Q: What does PBEsol give for Mo substituting for Ti (16-fold site) in Ti4Cu2O [Fd-3m] (1 in 16)?
A: The density of states within about 0.4 eV of the Fermi level is 0.842 states/eV per atom, the net spin moment of the cell is 0.000 μB and the largest spin moment on one atom is 0.000 μB.